Computed values

| Formula | Symmetry | experiment | Theory | Remark | Result |
|---|---|---|---|---|---|
| GaAlSbBi | Cm | - | r²SCAN+D3(BJ) | - | calculated energy gap 0.00 eV |
| ZnTe | F-43m | static permittivity 10.4 (cubic, 300 K) | DFT (PBEsol) | doubtful | static εr 11.5 |